When RbBaP [P-421m] (element: Ba) is calculated with r2SCAN+rVV10, harmonic, the one-dimensional root-mean-square displacement of barium at 298 K from dispersion-corrected r2SCAN is 0.146 angstrom. We ran r2SCAN+rVV10, harmonic on Rb2Ba2SbP [Cmm2] (element: Ba) and found that its one-dimensional root-mean-square displacement of barium at 298 K from dispersion-corrected r2SCAN is 0.154 angstrom. We ran r2SCAN+rVV10, harmonic on Ba3PCl3 [Pm-3m] and found that its one-dimensional root-mean-square displacement of barium at 298 K from dispersion-corrected r2SCAN is 0.115 angstrom.